Simulation summary

r2SCAN shifted to the HSE06 gap run on orthorhombic F8Li2PdZn in Cmmm finished: refractive index extrapolated to infinite wavelength = 1.67, high-frequency dielectric constant ε_∞ = 2.78, n at 589 nm = 1.70, long-wavelength refractive-index anisotropy = 0.069, birefringence Δn at 589 nm = 0.076, V_d = 25
r²SCAN run on monoclinic Au7Pd3 in C2/m finished: interband contribution to ε_2 at 3 eV = 11, interband contribution to ε_2 at 5 eV = 5.0
HSE06 run on orthorhombic BiCs2Sb2 in Fmmm finished: theoretical smallest valence-to-conduction band separation at the same k-point = 0.44 eV, theoretical E_g (with SOC) = 0.42 eV, theoretical min. direct gap (incl. SOC) = 0.42 eV
r2SCAN+rVV10 run on CsScSnI6 in P312 finished: Sc quadrupolar coupling magnitude = 1.44 MHz, highest NQR transition frequency for Sc = 0.308 MHz, electric field gradient V_zz at Sn = 0.039 ×10²¹ V/m², η of the EFG at Sn = 0.00, electric field gradient V_zz at I = -21.5 ×10²¹ V/m², η of the EFG at I = 0.34
r²SCAN run on monoclinic Ga11La6O28Ta in C2 finished: average La Bader charge = 2.24 e, average Ga Bader charge = 1.93 e, average Ta Bader charge = 3.02 e, average O Bader charge = -1.35 e
r2SCAN+U run on Sr3Nb2MoO9 in P-3m1 finished: D(E_F) = 0.14 per eV per atom
r²SCAN run on cubic C6Mn22Si in Fm-3m finished: ω_p = 1.07 eV, √⟨v_F²⟩ = 0.77 ×10⁵ m/s, bulk resistivity × electron mean free path = 35.7 ×10⁻¹⁶ Ω m²
r²SCAN run on Y2MgMnC in P4/mmm finished: logarithmic volume derivative of the magnetic moment = 0.83, bulk modulus under hydrostatic loading = 75.9 GPa
r²SCAN run on cubic Au4SrTe in F-43m finished: real part of the dielectric function at 633 nm = 12, ε_2 at 633 nm = 31
r²SCAN run on Rh5Pt12Ag in C2/m finished: electric field gradient V_zz at Ag = 1.54 ×10²¹ V/m², η of the EFG at Ag = 0.90
r²SCAN run on Ca2Pd3AgGe4 in P-4m2 finished: ω_p = 5.25 eV, √⟨v_F²⟩ = 6.79 ×10⁵ m/s, bulk resistivity × electron mean free path = 12.5 ×10⁻¹⁶ Ω m², minimum plasma frequency = 3.86 eV, ω_p,max = 5.82 eV, resistivity scaling figure of merit ρλ for the best axis = 9.96 ×10⁻¹⁶ Ω m²
HSE06 run on orthorhombic AgAsF7 in Pnma finished: max abs(m) in Ag atomic spheres = 0.59 μB
r2SCAN+U run on monoclinic FeH6N2O4P in P21/c finished: electron DOS mass m_de = 31 m₀, effective density of states for electrons at T = 300 K = 4.4e+21 cm⁻³, energy of the next same-spin conduction band above the lowest conduction band = 0.00 eV, hole effective mass = 11 m₀, m_h* (DOS) = 11 m₀, valence-band effective DOS at 300 K = 9.7e+20 cm⁻³
r2SCAN+rVV10 run on monoclinic C11H17NO in C2 finished: K/G = 2.05, speed of longitudinal sound waves = 3.70 km s⁻¹, shear-wave speed c_s = 2.01 km s⁻¹, v_m = 2.24 km s⁻¹, Debye temperature = 331 K, minimal lattice thermal conductivity (k_min) = 1.1 W m-1 K-1
r²SCAN run on trigonal HfMn8Ti3 in P3m1 finished: elastic modulus c11 = 214 GPa, elastic modulus c12 = 21.6 GPa, elastic modulus c13 = 24.6 GPa, elastic modulus c33 = 221 GPa, elastic modulus c44 = 86.1 GPa, elastic modulus c14 = 0.6 GPa
r²SCAN run on WIr2 in Cmcm finished: DOS at the Fermi level (SOC included) = 0.58 per eV per atom, E_coh with spin-orbit coupling = 7.13 eV per atom